{"formula": "a single Pd adatom at an A step (with a square microfacet) of Zn(0001)", "xc": "transition-state theory on PBEsol", "remark": "the same calculation in r2SCAN+rVV10 missed its lab check on barriers; the adatom is metastable, as it's lower once it enters or rearranges the surface; the prefactor is assumed, and may be tenfold off", "rate per path of hopping along the step's foot (25 °C) [s⁻¹]": 1.5e+09, "rate per path of hopping along the step's foot (100 °C) [s⁻¹]": 1e+10, "rate per path of hopping along the step's foot (250 °C) [s⁻¹]": 9.5e+10, "rate per path of hopping along the step's foot (400 °C) [s⁻¹]": 3.5e+11}